DFT results

formula, symmetry, system, functional, linear thermal expansion coefficient at 300 K from molecular dynamics with a universal interatomic potential [10⁻⁶/K]
W4Mo, I4/m, temperature: 1600, "PET-MAD, by classical dynamics at 300 K", 6.6
lanthanum hexaboride (LaB6), "Pm-3m, #221", temperature: 1600, "PET-MAD, by classical dynamics at 300 K", 6.4
ThLu2S, "R-3m, #166", temperature: 1200, "PET-MAD, by classical dynamics at 300 K", 10.8
CaCsSb, "P4/nmm, #129", temperature: 1200, "PET-MAD, by classical dynamics at 300 K", 21.8
NiHf2, "I4/mcm, #140", temperature: 1200, "PET-MAD, by classical dynamics at 300 K", 10.0